Computed values

[r2SCAN+rVV10] P2PdRb2 (Cmcm, orthorhombic), at 300 K: κ_L ∥ a (within one 100 nm grain) = 0.79 W m-1 K-1, single-grain lattice thermal conductivity κ_l (b axis, 100 nm grain) = 0.65 W m-1 K-1, lattice thermal conductivity along the c axis within a single 100 nm grain = 1.5 W m-1 K-1
[r²SCAN] Cr5RbS8 (C2/m, monoclinic), at 300 K: κ_L ∥ a (within one 100 nm grain) = 2.3 W m-1 K-1, single-grain lattice thermal conductivity κ_l (b axis, 100 nm grain) = 8.7 W m-1 K-1, lattice thermal conductivity along the c axis within a single 100 nm grain = 1.8 W m-1 K-1